Computed values

| formula | functional | remark | adsorption energy relative to the gas-phase atom after incorporation into or restructuring of the surface [eV] |
|---|---|---|---|
| a single Ru adatom on one layer of pseudomorphic Ni on Cu(100) | DFT-PBEsol | the same calculation in r2SCAN+rVV10 missed its lab check on metal adatoms; the added element's arrangement is assumed; one such structure, met by chance | -6.509 |
| isolated Rh adatom at an Ag-alloyed A-type step edge on Rh(111) (Ag in alternate edge sites) | DFT-PBEsol | the same calculation in r2SCAN+rVV10 missed its lab check on metal adatoms; the added element's arrangement is assumed; one such structure, met by chance | -6.816 |
| isolated Ir adatom at an Ni-alloyed A-type step edge on Ir(111) (Ni in alternate edge sites) | DFT-PBEsol | the same calculation in r2SCAN+rVV10 missed its lab check on metal adatoms; the added element's arrangement is assumed; one such structure, met by chance | -8.352 |
| a single Ru adatom at an A step (with a square microfacet), with Sb in every third site of its edge, of Ru(0001) | DFT-PBEsol | the same calculation in r2SCAN+rVV10 missed its lab check on metal adatoms; functionals disagree on its spin; the added element's arrangement is assumed; one such structure, met by chance | -7.968 |
| a single Rh adatom on Mo(110), with half a layer of O in threefold hollows (2×1) | r²SCAN+rVV10 | this method missed its lab check on metal adatoms; one such structure, met by chance | -4.997 |
| isolated Co adatom on the clean (001) surface of tetragonal β-Mo2N-type W2N | rev-vdW-DF2 | the same calculation in r2SCAN+rVV10 missed its lab check on metal adatoms; the surface is metastable, as it has a lower form; one such structure, met by chance | -5.181 |